Computed values

Q: What does DD-r2SCAN give for V_O-V_O in quartz (SiO2) in P3221 (net magnetization 1 μB (q = +3), 0 μB (q = +2), metastable geometry for q = +2) (remark: one charge is never the lowest (negative U); an unsure charge correction)?
A: The (2+/3+) CTL above the VBM is 3.87 eV and the (2+/3+) CTL below the CBM is 6.71 eV.

Task: estimate the DD-RSH-CAM result for Rh on Hf's site in HfZrO4 in P21 (an ordered alloy) (remark: less sure for a partly filled d or f shell; an unsure finite-size correction).
Answer: (5-/3-) CTL above the VBM 5.56 eV and (5-/3-) CTL below the CBM 1.16 eV

Task: estimate the r2SCAN with HSE06 band edges result for Pd_Mg in ordered Mg0.25Zn0.75Se in P-43m (ordered alloy) (remark: less sure for a partly filled d or f shell; the host's gap may be too narrow).
Answer: (0/1+) CTL above the VBM 0.76 eV, (0/1+) CTL below the CBM 1.88 eV, (1-/0) CTL above the VBM 1.59 eV and (1-/0) CTL below the CBM 1.05 eV

Q: What does r2SCAN give for N_Si-C_Si in c-Si (M_tot = 1 μ_B at q = 0, M_tot = 0 μ_B at q = -1) (remark: this method missed its lab check)?
A: The (1-/0) CTL above the VBM is 0.36 eV and the (1-/0) CTL below the CBM is 0.41 eV.

Q: What does HSE06 give for Bi on S's site in stibnite Sb2S3 in Pnma (on the 4c site with 3 Sb neighbours at a mean 2.75 Å) (remark: spin-orbit coupling matters here, and is left out; a lower state may be missing; not checked against measurements)?
A: The (1+/3+) CTL above the VBM is 0.69 eV, the (1+/3+) CTL below the CBM is 1.15 eV, the (1-/1+) CTL above the VBM is 1.10 eV and the (1-/1+) CTL below the CBM is 0.73 eV.

Q: What does HSE06 give for Nb on In's site in free-standing monolayer InSe (remark: such values missed their lab check)?
A: The (0/1+) CTL above the VBM is 0.72 eV, the (0/1+) CTL below the CBM is 1.55 eV, the ε(+1/0) vs. vacuum is -5.72 eV, the (1-/0) CTL above the VBM is 2.44 eV, the (1-/0) CTL below the CBM is -0.17 eV and the ε(0/-1) vs. vacuum is -3.99 eV.

Task: estimate the r2SCAN with HSE06 band edges result for interstitial Ag in luzonite Ga3AlAs4 in P-43m (an ordered alloy) (remark: a lower state may be missing; the guest may have taken a host atom's site; less sure for a partly filled d or f shell).
Answer: (1-/1+) CTL above the VBM 1.45 eV and (1-/1+) CTL below the CBM 0.22 eV

Task: estimate the DD-r2SCAN result for S on N's site next to Zn on Al's site in wurtzite AlN in P63mc (in its lowest form at each charge) (remark: not checked against measurements).
Answer: (0/1+) CTL above the VBM 0.81 eV, shift per unit pressure of the (+1/0) defect level measured from the valence band edge, E_T − E_V -4 meV/GPa and pressure derivative of the (+1/0) level depth below the conduction-band minimum 48 meV/GPa

Q: What does r2SCAN give for Si on Hf's site in HfO2 in Pca21 (net spin 1 μB at charge +1 and 0 μB at charge 0) (remark: this method missed its lab check)?
A: The (0/1+) CTL above the VBM is 0.28 eV and the (0/1+) CTL below the CBM is 4.65 eV.

Task: estimate the HISS result for N on B's site in h-BN in P63/mmc (net spin 0 μB at charge 0 and 1 μB at charge -1) (remark: the same atoms are lower as another defect; this method missed its lab check).
Answer: (1-/0) CTL above the VBM 5.78 eV and (1-/0) CTL below the CBM 0.48 eV

Q: What does r2SCAN give for Al on Zn's site next to a vacancy of In in InGaZnO4 in P2/m (with its cations ordered, on the In site with 6 O neighbours at a mean 2.19 Å, net spin 1 μB at charge -1 and 0 μB at charge -2) (remark: this method missed its lab check)?
A: The (2-/1-) CTL above the VBM is 0.46 eV and the (2-/1-) CTL below the CBM is 1.33 eV.

Q: What does DD-RSH-CAM give for Si_i in ordered Ga0.25Al0.75P in P-43m (ordered alloy) (remark: a lower state may be missing; the guest may have taken a host atom's site; this method missed its lab check)?
A: The (2+/4+) CTL above the VBM is 0.74 eV and the (2+/4+) CTL below the CBM is 1.72 eV.

Q: What does r2SCAN with HSE06 band edges + a polaron self-interaction correction give for Li_Zr in zircon-type ZrSiO4 (remark: an unsure finite-size correction; a charge may not be stable; the host's gap may be too narrow; the carriers probably lie mostly on the host's atoms)?
A: The (3-/2-) CTL above the VBM is 1.99 eV and the (3-/2-) CTL below the CBM is 4.46 eV.

Task: estimate the r2SCAN+rVV10 result for Zr on S's site in free-standing monolayer 2H-MoS2 (remark: such values missed their lab check).
Answer: (0/1+) CTL above the VBM 0.14 eV, (0/1+) CTL below the CBM 1.63 eV and ε(+1/0) vs. vacuum -6.02 eV

Task: estimate the HSE06 result for Au_i in ordered Sc0.125Al0.875N in Cm (ordered alloy) (remark: a lower state may be missing; spin-orbit coupling matters here, and is left out; less sure for a partly filled d or f shell; a charge may not be stable; the host's gap may be too narrow; this method missed its lab check).
Answer: (2-/1-) CTL above the VBM 5.06 eV, (2-/1-) CTL below the CBM 0.29 eV, (3-/2-) CTL above the VBM 5.34 eV and (3-/2-) CTL below the CBM 0.00 eV

Q: What does DD-RSH-CAM give for As_i in ordered Mg0.125Zn0.875Se in F-43m (ordered alloy) (remark: a lower state may be missing; the guest may have taken a host atom's site; this method missed its lab check)?
A: The (1+/3+) CTL above the VBM is 0.86 eV and the (1+/3+) CTL below the CBM is 2.34 eV.